## reaction MoH2(Cp)* → MoH(Cp)* + H* on Si-terminated Mo3Si(110)
r2SCAN+rVV10//rev-vdW-DF2 results
remark: the same calculation in rev-vdW-DF2 missed its lab check
energy barrier for the surface reaction from the adsorbed initial state: 0.16 eV

## elementary step cyclo[C(CH3)(SiI2)CHCHCHCH]* → cyclo[C(CH3)(SiI)CHCHCHCH]* + I* over Si-terminated PtSi(011) (lattice parameters b < a < c)
RPBE//rev-vdW-DF2 results
remark: the saddle has no imaginary mode on a rigid slab
energy barrier for the surface reaction from the adsorbed initial state: 0.37 eV

## CH3C(C)(CH3)NH2* dissociation into CH3C(C)CH3* and NH2* on Mo(110)
RPBE//rev-vdW-DF2 results
energy barrier for the surface reaction from the adsorbed initial state: 0.74 eV

## the reaction CNH2* → CNH* + H* on Rh(111)
rev-vdW-DF2 results
remark: this method missed its lab check
energy barrier for the surface reaction from the adsorbed initial state: 1.37 eV

## SiH3F(ads) → SiH2F(ads) + H(ads) on Ti5Si3(0001) with mixed Si/Ti termination
rev-vdW-DF2 results
remark: this method missed its lab check; the program warned about an electronic state; the saddle has no imaginary mode on a rigid slab; the barrier may be too low, as DFT didn't follow the whole path; it probably has a faster way to split; the saddle is mainly another motion than the bond's breaking
energy barrier for the surface reaction from the adsorbed initial state: 0.52 eV

## reaction Ta(CH3NCH2)(N(CH3)2)4* → Ta(N(CH3)2)4* + CH3NCH2* on Al-terminated Al3Ta(110)
optB88-vdW//rev-vdW-DF2 results
remark: the same calculation in rev-vdW-DF2 missed its lab check
energy barrier for the surface reaction from the adsorbed initial state: 1.01 eV

## H-transfer step from adsorbed CHCHCHCHC to the Ir(211) surface, CHCHCHCHC* → CCHCHCHC* + H*
r2SCAN+rVV10//rev-vdW-DF2 results
remark: the same calculation in rev-vdW-DF2 missed its lab check
energy barrier for the surface reaction from the adsorbed initial state: 0.32 eV

## loss of one Cl atom from adsorbed SiCl2F to the surface, forming SiClF* and Cl*, on Si-terminated TiSi2 (C54) (111)
RPBE//rev-vdW-DF2 results
remark: the saddle has no imaginary mode on a rigid slab; the top lies below the separated reactants or products
energy barrier for the surface reaction from the adsorbed initial state: 0.15 eV

## the reaction CH3N(CH2)CH2CHN(C)CH3* → CH3N(C)CHCH2N(CH2)CH2* + H* on Al/Co-terminated CoAl(110)
rev-vdW-DF2 results
remark: this method missed its lab check
energy barrier for the surface reaction from the adsorbed initial state: 0.65 eV

## reaction Cu(dmap)2* → Cu(dmap)* + dmap* on Al-terminated θ-CuAl2(001), dmap: 1-dimethylamino-2-propoxide
RPBE//rev-vdW-DF2 results
remark: the saddle has no imaginary mode on a rigid slab
energy barrier for the surface reaction from the adsorbed initial state: 0.19 eV
saddle-point energy with respect to the gaseous reactant: -2.50 eV

## Al(N(CH3)2)3I* → Al(N(CH3)2)3* + I* on the Al-terminated Al3Ti(110) surface
optB88-vdW//rev-vdW-DF2 results
remark: the same calculation in rev-vdW-DF2 missed its lab check
energy barrier for the surface reaction from the adsorbed initial state: 0.69 eV

## reaction Ni(CH2CHCH2)(Cp)* → Ni(CH2CHCH2)* + (Cp)* on Ni-terminated δ-Ni2Si(100) (axes b < a < c)
rev-vdW-DF2 results
remark: this method missed its lab check; the saddle has no imaginary mode on a rigid slab
energy barrier for the surface reaction from the adsorbed initial state: 0.27 eV
saddle-point energy with respect to the gaseous reactant: -2.98 eV

## bond cleavage in adsorbed SiCl4 yielding SiCl3* + Cl* on the Mo/Si termination of tetragonal MoSi2(110)
rev-vdW-DF2 results
remark: this method missed its lab check; the barrier may be too low, as DFT didn't follow the whole path
energy barrier for the surface reaction from the adsorbed initial state: 0.29 eV
saddle-point energy with respect to the gaseous reactant: -1.53 eV

## decomposition of adsorbed SiClOC(CH3)(CHC(CH3)(O)) to adsorbed SiOC(CH3)(CHC(CH3)(O)) and adsorbed Cl on the Ru/Si-terminated (110) face of RuSi in the CsCl structure
rev-vdW-DF2 results
remark: this method missed its lab check
energy barrier for the surface reaction from the adsorbed initial state: 0.98 eV

## the reaction Mo(NH)F* → Mo(NH)* + F* on Mo/N-terminated β-Mo2N(001)
rev-vdW-DF2 results
remark: this method missed its lab check
energy barrier for the surface reaction from the adsorbed initial state: 1.32 eV

## reaction Ru(C2H5)Cp(CO)2* → Ru(cyclo[CCHCHCHCH])(C2H5)(CO)2* + H* on Ru(10-15)
rev-vdW-DF2 results
remark: this method missed its lab check
energy barrier for the surface reaction from the adsorbed initial state: 0.35 eV
saddle-point energy with respect to the gaseous reactant: -3.14 eV

## CH3NH(ads) → CH3N(ads) + H(ads) on CoSi2(110) with mixed Co/Si termination
rev-vdW-DF2 results
remark: this method missed its lab check
energy barrier for the surface reaction from the adsorbed initial state: 1.08 eV

## the reaction Ni(dmap)2* → Ni(CH3N(CH3)CH2C(CH3)O)(dmap)* + H* on Al/Ni-terminated NiAl(110), dmap: 1-dimethylamino-2-propoxide
r2SCAN+rVV10//rev-vdW-DF2 results
remark: the same calculation in rev-vdW-DF2 missed its lab check
energy barrier for the surface reaction from the adsorbed initial state: 1.27 eV
saddle-point energy with respect to the gaseous reactant: -1.22 eV

## reaction Ru(cyclo[C(CHCH3)CHCHCHCH])(EtCp)* → Ru(EtCp)* + cyclo[C(CHCH3)CHCHCHCH]* on Al-terminated RuAl(100)
RPBE//rev-vdW-DF2 results
remark: a bond is so stretched that an adsorbate may be little more than its pieces
energy barrier for the surface reaction from the adsorbed initial state: 0.02 eV

## the reaction Ta((CH3)3CNH)(NH)* → Ta((CH3)3CN)(NH)* + H* on N-terminated ε-TaN(10-11)
r2SCAN+rVV10//rev-vdW-DF2 results
remark: the same calculation in rev-vdW-DF2 missed its lab check
energy barrier for the surface reaction from the adsorbed initial state: 0.82 eV

## reaction Ir(acac)(CO)2* → Ir(acac)(CO)* + CO* on Al/Ir-terminated IrAl(110), acac: acetylacetonate
r2SCAN+rVV10//rev-vdW-DF2 results
remark: the same calculation in rev-vdW-DF2 missed its lab check
energy barrier for the surface reaction from the adsorbed initial state: 0.53 eV
saddle-point energy with respect to the gaseous reactant: -2.61 eV

## Al–H bond cleavage in AlH(N(CH3)3)* to form Al(N(CH3)3)* and H* on Cu(111)
RPBE//rev-vdW-DF2 results
energy barrier for the surface reaction from the adsorbed initial state: 0.38 eV

## Al–H bond scission of AlH* to Al* + H* over W(110)
rev-vdW-DF2 results
remark: this method missed its lab check
energy barrier for the surface reaction from the adsorbed initial state: 0.04 eV

## decomposition of adsorbed Al(CH3CH(CH3)O)(CH3)2 to adsorbed Al(CH3)2 and CH3CH(CH3)O fragments on the Al-terminated (110) surface of γ-TiAl
optB88-vdW//rev-vdW-DF2 results
remark: the same calculation in rev-vdW-DF2 missed its lab check
energy barrier for the surface reaction from the adsorbed initial state: 0.83 eV
saddle-point energy with respect to the gaseous reactant: -1.12 eV